Calculated properties

[Boltzmann equation in r2SCAN, with Pb's mass set to 118.7] As4Be2PbSi [#82], temperature: 300, mass of: Pb, mass: 118.7 (remark: without scattering by electrons): b-axis lattice thermal conductivity at 300 K (BTE, r2SCAN) with the atomic mass of one element changed = 28.54 W m-1 K-1, c-axis lattice thermal conductivity at 300 K from the Boltzmann transport equation in r2SCAN with the atomic mass of one element altered = 22.98 W m-1 K-1
[Meep, on r2SCAN] B4Os5Sc2 [#55], gap: HSE06, wavelength: 365, period: 100, width: 30, height: 200: extinction ratio of the wire grid at 365 nm = 65.7 dB, transmittance of the wire-grid polariser at a wavelength of 365 nm = 48 %
[DFT-r2SCAN] AuZr2 [#12]: shear modulus G = 39 GPa, modulus of elasticity in tension = 106 GPa
[DFT-r2SCAN] HgCd4S5 [R3m]: LTC in the direction of easiest heat flow at 300 K from the phonon Boltzmann equation at the r2SCAN level = 3.17 W m-1 K-1
[r2SCAN with the gap of HSE06, with independent particles] O2Po [#225]: imaginary part of the film's refractive index at 193 nm = 1.76, optical constant n of the film at a wavelength of 193 nm = 2.87
[DFT-r2SCAN] BaO6Ta2 [#225]: formation energy per atom = -3.2 eV/atom
[HSE06 with spin-orbit coupling] BiInSeS2 [P21/m]: E_inv (HSE06, negative for inverted bands) = 1.46 eV, HSE06 band gap including spin–orbit coupling = 1.39 eV, HSE06 topological band gap = 0.00 eV
[DFT-r2SCAN] MoPt2Si3 [#26]: total magnetic moment per atom = 0.0 μ_B/atom
[DFT-r2SCAN] O20Sn9Ti [#12]: LTC in the direction of easiest heat flow at 300 K from the phonon Boltzmann equation at the r2SCAN level = 28.03 W m-1 K-1, r2SCAN gain in phonon thermal conductivity at 300 K with all elements monoisotopic = 2.95 %
[Meep, on r2SCAN] S2SnTa [#194], gap: HSE06, wavelength: 248, period: 100, width: 30, height: 200: transmittance of the wire-grid polariser at a wavelength of 248 nm = 31 %
[DFT-r2SCAN] Al8Cr4Er [#139]: bulk modulus B = 99 GPa
[r2SCAN+rVV10] Sc2AlSi2 [P4/mbm], (310) surface: vacuum work function = 4.0 eV